Calculated properties

The Be(Al)–Ge(Al) center in AlN (charge +1, spin 1/2, about C1 symmetry, nucleus: Be with 3 N at 1.70 to 1.77 Å, part of the defect, 2.56 Å from the atom with the most spin) was studied in PBEsol on HSE06 geometries, where its isotropic ⁹Be hyperfine coupling a equals -0.52 MHz, its axial ⁹Be hyperfine coupling b (A∥ = a + 2b) equals -0.43 MHz, its quadrupole coupling eQVzz/h of ⁹Be equals 1.84 MHz and its net spin on the atom (in its Voronoi cell) equals 0.008 electrons.